Computed values

With r2SCAN, we obtain for an O atom (bonded to 1 In, 1 Ga and 1 Zn; 3.26 Å from the defect) at interstitial H (charge +1; as a hydroxyl; nearest metals Zn at 2.3 Å, Zn at 2.5 Å, In at 2.5 Å, In at 2.6 Å and In at 2.8 Å) in amorphous InGaZnO<sub>4</sub> (remark: such values missed their lab check; a learned potential made the glass) a ¹⁷O QCC (C_Q) of 4.81 MHz and an EFG tensor asymmetry of 0.79.